DFT-r2SCAN run on P substituting for Al at the Σ9 (221)[1-10] symmetric tilt grain boundary in CsCl-type RuAl, 3.75 solute atoms per nm² finished: smallest distance between an phosphorus atom and any ruthenium atom = 2.21 angstrom, smallest distance between an phosphorus atom and any aluminum atom = 2.74 angstrom, Q_Bader of solute P = -0.44 e, segregation-induced normal expansion of the grain boundary, relative to the undecorated boundary = -0.05 angstrom